Computed values

Task: estimate the r2SCAN+rVV10 result for Ni5GeTe2 (I4/mmm, tetragonal).
Answer: Re(ε) at 633 nm -8.9 and imaginary part of the dielectric constant at a wavelength of 633 nm 22

Q: What does r2SCAN give for Sc4Ru3Al (P4/mmm)?
A: The Re(ε) at 633 nm is 2.3 and the imaginary part of the dielectric constant at a wavelength of 633 nm is 18.

Q: What does r2SCAN give for NbCrMn4 (F-43m, cubic)?
A: The Re(ε) at 633 nm is 0.68 and the imaginary part of the dielectric constant at a wavelength of 633 nm is 26.

Q: What does r2SCAN give for BaAu2GaSn (P4/nmm)?
A: The Re(ε) at 633 nm is -6.2 and the imaginary part of the dielectric constant at a wavelength of 633 nm is 18.

Q: What does r2SCAN give for Mg3Pt4Sn (I4/mmm)?
A: The Re(ε) at 633 nm is -4.9 and the imaginary part of the dielectric constant at a wavelength of 633 nm is 15.

Q: What does r2SCAN give for La2Rh4CuSn3 (P-4m2, tetragonal)?
A: The Re(ε) at 633 nm is -3.1 and the imaginary part of the dielectric constant at a wavelength of 633 nm is 18.

Q: What does r2SCAN give for FeZn2Al (I4/mmm, tetragonal)?
A: The Re(ε) at 633 nm is 13 and the imaginary part of the dielectric constant at a wavelength of 633 nm is 26.

Task: estimate the r2SCAN result for La3ZrAl8 (R3m, rhombohedral).
Answer: Re(ε) at 633 nm 0.89 and imaginary part of the dielectric constant at a wavelength of 633 nm 28

Task: estimate the r2SCAN result for SrEuTl2 (P4/mmm, tetragonal).
Answer: Re(ε) at 633 nm -8.0 and imaginary part of the dielectric constant at a wavelength of 633 nm 14

Q: What does r2SCAN give for Sc4ZnGaO (Cmcm, orthorhombic)?
A: The Re(ε) at 633 nm is -0.52 and the imaginary part of the dielectric constant at a wavelength of 633 nm is 19.

Q: What does r2SCAN give for Ca5Ag2Au (I4/mcm, tetragonal)?
A: The Re(ε) at 633 nm is -11 and the imaginary part of the dielectric constant at a wavelength of 633 nm is 8.1.

Q: What does r2SCAN+rVV10 give for Ca6YSe8 (Fm-3m, cubic)?
A: The Re(ε) at 633 nm is 4.1 and the imaginary part of the dielectric constant at a wavelength of 633 nm is 0.05.